Computed values

We ran hybrid DFT (HSE06) on a pair made of a substitutional beryllium atom and a substitutional silicon atom in cubic diamond (carbon) (charge -1, spin 1/2, about C3v symmetry, nucleus: C with 4 C at 1.53 to 1.55 Å, 4.95 Å from the atom with the most spin, mean of 3 alike) and found that its ¹³C hyperfine tensor eigenvalue with the smallest absolute value is 16.4 MHz, its intermediate-magnitude principal value of the ¹³C hyperfine tensor is 16.7 MHz, its largest-magnitude principal value of the ¹³C hyperfine tensor is 22.3 MHz and its core spin-polarisation contribution to the ¹³C Fermi contact term is -1.49 MHz.

We ran hybrid DFT (HSE06) on B on Si's site next to C on Si's site in 4H-SiC (P63mc) (4H polytype, charge 0, spin 1/2, on the quasi-cubic site of Si and the quasi-cubic site of Si, about C1 symmetry, nucleus: C with 1 C at 1.57 Å and 2 Si at 1.90 to 1.92 Å, with the most spin) and found that its ¹³C hyperfine tensor eigenvalue with the smallest absolute value is 33.2 MHz, its intermediate-magnitude principal value of the ¹³C hyperfine tensor is 34.8 MHz, its largest-magnitude principal value of the ¹³C hyperfine tensor is 217 MHz and its core spin-polarisation contribution to the ¹³C Fermi contact term is -71.2 MHz.